Simulation summary

Sr₃Ag₂Cd₂P₄ (space group P3̄m1)
functional: r2SCAN meta-GGA
directionally averaged hole effective mass (harmonic mean): 0.138 m_e
Hill shear modulus: 38.35 GPa
Young's modulus (Voigt–Reuss–Hill average): 95.03 GPa
elastic stiffness constant C11: 131.3 GPa
elastic stiffness constant C12: 43.05 GPa

Zn₂SnS₄ (space group I4̄), on the lattice of Zn2SnSe4
functional: DFT-LDA
minimum optical phonon frequency ω_min at the Γ point (imaginary modes negative): 92.63 cm⁻¹